Calculated properties

When SiO$_2$ (silicon(IV) oxide) (P6$_5$22) (+1.5% axial strain along [0001] at fixed cross-section) is calculated with PBEsol, the average distance from each atom to its closest neighbor is 1.618 Å, the minimum first-shell distance around O is 1.618 Å and the d$_{max}$ from O to its first coordination shell is 1.618 Å.